orthorhombic Hf1 O6 Pb1 Sn1 Zr1 in Imm2, No. 44, keeping the SnPbZrTiO₆ lattice
functional: DFT-PBEsol
mean distance to the nearest neighbour: 2.082 Å
mean distance from the Hf site to its 5 nearest neighbours: 2.008 Å

C, sheet, +4.8% in-plane uniaxial strain perpendicular to the shortest lattice vector
functional: SCAN
electron affinity: 4.38 eV